When the recoil ejection of Br from the surface of (110) surface of aluminum, initially bare, with 4.4 bromine atoms added per square nanometer (kick along the outward normal to the Br atom, which has 1 Br-Al bond to the surface and is outermost, 0.90 nm² cell at 0 K, one trajectory after a recoil of 3.873 eV, the departing fragment being the kicked atoms with any ligands that hung on them, less any that have broken away) is calculated with r2SCAN molecular dynamics, the kinetic energy of the departing fragment along the surface normal at t = 17.29 fs is 3.23 eV, the kinetic energy of the departing fragment along the surface normal at t = 38.02 fs is 2.27 eV, the kinetic energy of the departing fragment along the surface normal at t = 61.34 fs is 1.41 eV, the kinetic energy of the departing fragment along the surface normal at t = 95.81 fs is 0.48 eV, the kinetic energy of the departing fragment along the surface normal at t = 149.57 fs is 1.20 eV and the kinetic energy of the departing fragment along the surface normal at t = 180.74 fs is 0.66 eV. When the recoil ejection of Hf from the surface of fluorinated monoclinic HfO2(001), with 7.6 bridging F per nm² (kick 25° from the outward normal at a random open azimuth to the Hf atom, which has 4 Hf-O and 2 Hf-F bonds to the surface and lies 1.13 Å below the highest atom, 1.06 nm² cell at 0 K, one trajectory after a recoil of 30.67 eV, the departing fragment being the kicked atoms with any ligands that hung on them, less any that have broken away) is calculated with r2SCAN molecular dynamics (remark: may be off, as the trajectory didn't conserve energy well), the kinetic energy of the departing fragment along the surface normal at t = 288.87 fs is 2.26 eV, the kinetic energy of the departing fragment along the surface normal at t = 322.61 fs is 2.68 eV and the kinetic energy of the departing fragment along the surface normal at t = 375.05 fs is 0.04 eV. When the recoil ejection of MoF from the surface of monolayer MoS2 with an areal density of 8.6 nm⁻² of F substituted on the S sublattice (single trajectory, E_recoil = 10.65 eV, MoF with its bridging ligands kicked collectively along the outward normal, 3 Mo–S + 2 Mo–F + 2 F–Mo bonds to the surface, Mo depth 1.90 Å below the top atom, cell area 1.40 nm², 0 K, leaving fragment = kicked atoms + ligands still attached − any lost) is calculated with r2SCAN molecular dynamics, the kinetic energy of the departing fragment along the surface normal at t = 140.5 fs is 1.90 eV, the kinetic energy of the departing fragment along the surface normal at t = 172.87 fs is 0.87 eV, the kinetic energy of the departing fragment along the surface normal at t = 215.37 fs is 0.81 eV and the kinetic energy of the departing fragment along the surface normal at t = 260.43 fs is 0.81 eV.